First-principles data

TASK predicts that V_O near the interfaces of a HfO₂/SiO₂ bilayer on Si(001) (2.6 Å into the amorphous SiO2 from interface 4, the lower (001) face of Si against SiO2, at a site bonded to 2 Si) (remark: one site in one model; one charge is only metastable; includes a wider rearrangement of the stack; not converged with the cell's size; the same calculation in HSE06 missed its lab check) has a thermodynamic charge-state transition energy (+2/0) from the top of the silicon valence band of -0.70 eV and a thermodynamic charge-state transition energy (+1/0) from the top of the silicon valence band of -0.58 eV. ωB97M-V/SMD//B3LYP-D4 with 12 explicit outer waters plus a DLPNO-CCSD(T) correction found without them predicts that the loss of H⁺ from the monoanion C₇H₅O₃⁻ to form the dianion C₇H₄O₃²⁻ in water (ligand, in any protonation state: salicylate) (remark: the method's mean absolute error on like measurements is 1.0 log units) has an acid ionization constant (pK_a) at 25 °C of 12.1. PBEsol on r2SCAN geometries predicts that one impact of a neutral 8 eV He atom on bare W(100) surface (incident along the normal, on a line that passes 1.21 Å from W at the top and 1.58 Å from W at the top, slab at 0 K, at the moment of the greatest force on the projectile) (remark: not checked against measurements; one trajectory, not a mean) has a potential energy relative to the slab at rest and the projectile at infinity of 6.84 eV. LAK on r2SCAN geometries predicts that a Zn atom (bonded to 4 O; 3.30 Å from the defect) at an O vacancy holding one H (charge -1; as H on metal; the missing O was bonded to 2 Ga and 2 Zn; nearest metals Zn at 1.3 Å, Zn at 1.6 Å, Ga at 2.3 Å, In at 2.8 Å and Ga at 3.2 Å) in a-InGaZnO₄ (cooling rate 3 K/ps) (remark: such values missed their lab check; a learned potential made the glass; it may ionize in a larger cell; metals trap two of the electrons, and in HSE06 such forms are almost never as stable as charge +1) has a nuclear quadrupole coupling constant C_Q of ⁶⁷Zn of -14.6 MHz. ωB97M-V//ωB97X-D3(BJ) predicts that the pre-reactive complex of MoO₂Br₂ and HCHO in their gas-phase addition to form Mo(HCOO)(OH)Br₂ (singlet) (remark: not checked against measurements) has a ΔH(298 K) relative to separated reactants of -31.8 kJ/mol. ωB97M-V//PBE0-D3(BJ) predicts that the gas-phase reaction SnH3(iBu) → SnH4 + Me2C=CH2 (remark: not checked against measurements) has a ΔH_298K for the reaction of 84.8 kJ/mol, a ΔG_rxn at 298 K and 1 bar of 45 kJ/mol, a ΔG_rxn at 500 K and 1 bar of 16 kJ/mol and a ΔG_rxn at 700 K and 1 bar of -12 kJ/mol. rev-vdW-DF2 predicts that the reaction Mo(N(CH3)2)4* + O* → Mo(CH3NCH2)(N(CH3)2)3* + OH* on Mo(110) precovered with 9.1 O per nm² (1.75 nm² cell) (remark: this method missed its lab check on clean surfaces' barriers; the clean surface's cell may differ in width) has a TS energy shift, covered minus clean surface, gas-referenced of 1.02 eV. detailed balance with unit sticking on optB88-vdW//rev-vdW-DF2 predicts that CO2 adsorbed on Si-terminated ZrSi2(021) (axes c < a < b) (remark: the same calculation in rev-vdW-DF2 missed its lab check on binding energies) has a log10 of the desorption rate constant in s⁻¹ at 200 °C of 8.2, a log10 of the desorption rate constant in s⁻¹ at 300 °C of 9.7 and a log10 of the desorption rate constant in s⁻¹ at 400 °C of 10.7. LAK on r2SCAN geometries predicts that InGaZnO₄ (R3m) doped with tin to 7.7×10²⁰ atoms/cm³ (6.25% of the indium sites) (crystal with Ga and Zn in separate layers, periodic array of neutral dopants, at the undoped r2SCAN lattice, no spin-orbit coupling) (remark: the same calculation in HSE06 missed its lab check) has a c-axis optical effective mass of the undoped host at the same electron density in the rigid-band approximation of 0.400 m₀ and a rigid-band optical mass m*_opt perpendicular to c of the undoped crystal at matched electron density of 0.391 m₀. GGA-PBEsol predicts that Ni₃CdN in Pm-3m (r2SCAN structure) has an areal ballistic conductance for transport normal to the (001) plane of 0.553 ×10¹⁵ S/m², an areal ballistic conductance for transport normal to the (110) plane of 0.541 ×10¹⁵ S/m² and an areal ballistic conductance for transport normal to the (111) plane of 0.534 ×10¹⁵ S/m². rev-vdW-DF2 + harmonic transition-state theory gives carbon in-diffusion at Ru(10-10) (1.4 C atoms/nm², from its most stable site on the surface to that up to 2.15 Å deep) (remark: a lower route may have been missed) a log₁₀[k(200 °C)/s⁻¹] of 2.6, a log₁₀[k(300 °C)/s⁻¹] of 4.4 and a log₁₀[k(400 °C)/s⁻¹] of 5.7. transition-state theory on rev-vdW-DF2//r2SCAN+rVV10 gives the reaction [C6H6N]* + MoO2Cl2 → Cl* + [C6H6N]MoO2Cl at a full inhibitor layer of aniline (bound by aniline + OH* → C6H6N* + H2O; 2.7 per nm²) on OH-terminated amorphous TiO₂ (4.1 OH nm⁻²) (1.46 nm² cell, gas at 10 Pa) (remark: not checked against measurements; an unconfirmed saddle; one patch of a glass that a learned potential made; with estimated vibrations) a base-10 logarithm of the per-site net rate in s⁻¹ at 250 °C, assuming no competing reactions of 2.7, a base-10 logarithm of the per-site net rate in s⁻¹ at 400 °C, assuming no competing reactions of 2.0 and a base-10 logarithm of the per-site net rate in s⁻¹ at 550 °C, assuming no competing reactions of 1.6.